Calculated properties

* BaNiGa3 (I4mm), (100) surface, 8.8 Å film: HSE06 work function 3.37 eV
* Cu4Ti(100) (Pnma, no. 62), d_slab = 6.7 Å: PBEsol work function 4.42 eV
* In2GaAsSb2 (I-4m2), (100) surface, 8.8 Å film: HISS+SOC ionization energy 5.06 eV
* Al3Co2Cu(101) (P4/mmm, no. 123), d_slab = 13.4 Å: PBEsol density of states within about 0.2 eV of the Fermi level 0.559 states/eV per atom